Calculated properties

PBEsol+DMFT run on tetragonal CoNi5 (P4/mmm, no. 123) finished: largest persistent d-electron local moment in the paramagnet = 1.175 μ_B, largest instantaneous d-shell magnetic moment = 1.732 μ_B, mass enhancement m*/m = 2.412
LDA run on rhombohedral PtPd4Se8 (R-3m, no. 166), neutral platinum vacancy, 52-atom supercell (remark: doubtful) finished: electronic density of states near the Fermi level (within about 0.4 eV) = 0.430 states/eV per atom
GGA-PBEsol run on (110)-oriented tetragonal TiTaNiAu surface (P4mm, no. 99), film thickness 6.7 Å finished: surface energy σ = 2.17 J/m²
HSEsol run on orthorhombic CrSeI (Pmmn, no. 59) finished: total magnetic moment per atom = 1.00 μ_B/atom
r2SCAN-L run on Pd6Sn2Te (P-62m), neutral Pd vacancy (12-fold site), 27-atom cell, from the pure elements (remark: doubtful: it includes the strain energy of another functional's geometry) finished: formation enthalpy = 0.51 eV
HISS+SOC run on orthorhombic GaSBr (Pmn21, no. 31) finished: calculated direct band gap = 3.879 eV
WC run on hexagonal Hf4ZnN2S (P-6m2, no. 187) finished: electronic density of states near the Fermi level (within about 0.4 eV) = 0.307 states/eV per atom
r²SCAN run on Al6P5As (C2) finished: harmonic mean of the directional hole effective masses = 0.347 m₀, polycrystalline shear modulus in the Voigt-Reuss-Hill approximation = 50.47 GPa, VRH Young's modulus = 127.1 GPa, isotropic Poisson ratio (VRH) = 0.259, empirically estimated Vickers hardness = 7.621 GPa, polycrystalline longitudinal elastic wave velocity v_l = 7.742 km s⁻¹
BEEF-vdW run on cubic HfPtNiZn (F-43m, no. 216), neutral platinum vacancy, 32-atom host supercell, chemical potentials taken from the elemental phases (remark: doubtful: it includes the strain energy of another functional's geometry) finished: formation enthalpy = 1.90 eV
GGA-PBEsol run on rhombohedral CaHf4S8 (R-3m, no. 166), tungsten atom occupying a hafnium lattice site (site 1 of 2), on 1 of 8 sublattice sites finished: electronic density of states near the Fermi level (within about 0.4 eV) = 0.313 states/eV per atom
PET-OMAD-S (machine-learned potential) run on tetragonal Ba9In4 (I4/m, no. 87) finished: mean atomic volume = 43.1 Å^3/atom
HSE run on Cr3Mn3Te8 (R-3m), Mg substituting for Mn (6-fold site), 1 in 6 finished: net magnetic moment of the simulation cell (spin only) = 41 μ_B, largest single-site spin moment (m_max) = 4.538 μ_B
EV93 run on monoclinic K4ZnCdPbSn (Cm, no. 8) (remark: doubtful: the gap is so narrow that the bands may be inverted) finished: electron effective mass = 0.51 m₀
GGA-PBEsol run on tetragonal Sc2FeS4 (I41/amd, no. 141), neutral scandium vacancy, 28-atom supercell finished: average outward breathing displacement of the defect's nearest neighbours = 0.042 Å, largest displacement of a host atom = 0.135 Å
r²SCAN run on HfZrBi (Pnma), Pb substituting for Bi, 1 in 8 finished: energy of substitution = 0.36 eV
r2SCAN+SOC run on (001)-oriented monoclinic Y2Hf2N3 surface (C2/m, no. 12), film thickness 16.4 Å finished: E_vac − E_F = 3.75 eV
GGA-PBEsol run on MoIr4Cu3Al4 (C2) finished: bulk modulus K = 212 GPa
r2SCAN+D3(BJ)-ATM run on KInGe2O6 (C2/c) finished: formation energy per atom = -1.94 eV atom⁻¹
HSE run on (001)-oriented orthorhombic KInSe surface (Cmcm, no. 63), film thickness 13.0 Å finished: VBM depth below vacuum = 3.58 eV
r²SCAN run on Ca2Rh3As (R-3m), neutral Ca vacancy, 24-atom cell finished: average outward breathing displacement of the defect's nearest neighbours = -0.038 Å, largest displacement of a host atom = 0.498 Å
r2SCAN+rVV10 run on triclinic Ge2SbAsF10 (P1, no. 1) finished: harmonic mean of the directional hole effective masses = 3.517 m₀
SCAN run on monoclinic ordered BaPt3Sn0.5Ge0.5 (C2/m, no. 12), neutral hydrogen interstitial, 30-atom supercell finished: electronic density of states near the Fermi level (within about 0.4 eV) = 0.321 states/eV per atom
HSE run on TiZn2Al5 (P-1) finished: mean atomic volume = 16.1 Å^3/atom
MACE-MPA-0 (machine-learned potential) run on monoclinic Pd2NiF8 (C2/m, no. 12) (remark: not the ground state) finished: polycrystalline shear modulus in the Voigt-Reuss-Hill approximation = 28.94 GPa, VRH Young's modulus = 75.51 GPa, isotropic Poisson ratio (VRH) = 0.304, polycrystalline longitudinal elastic wave velocity v_l = 4.599 km s⁻¹, polycrystalline shear wave velocity = 2.438 km s⁻¹, θ_D from the mean sound velocity = 343.9 K
r²SCAN run on trigonal ordered Hf0.5Ti0.5SeTe (P-3m1, no. 164) finished: electronic density of states near the Fermi level (within about 0.4 eV) = 0.441 states/eV per atom
BLYP run on InBP2 (R3m), Ga substituting for In (site 2 of 2), 1 in 8 finished: electronic density of states near the Fermi level (within about 0.4 eV) = 0.066 states/eV per atom
r²SCAN run on rhombohedral Sr8RuIrO12 (R-3, no. 148) finished: total magnetic moment per atom = 0.14 μ_B/atom
GGA-PBEsol run on hexagonal CoCuIn2 (P6/mmm, no. 191), magnesium atom occupying an indium lattice site (next to 6 Cu), on 1 of 18 sublattice sites finished: energy of substitution = -0.10 eV
GGA-PBEsol run on monoclinic Bi2AsS2 (C2/m, no. 12) finished: formation energy per atom = -0.25 eV atom⁻¹
r²SCAN run on orthorhombic Mg5In (Cmmm, no. 65) finished: lattice parameter a = 4.477 Å, length of lattice vector b = 13.42 Å, lattice parameter c = 4.474 Å
LDA run on Ni3ZnO7 (R-3), N substituting for O (next to 3 Ni), 1 in 28 finished: net magnetic moment of the simulation cell (spin only) = 1 μ_B, largest single-site spin moment (m_max) = 0.357 μ_B
HSE run on SrAuP (P63/mmc), (11-20) surface, 6.5 Å film finished: VBM depth below vacuum = 4.15 eV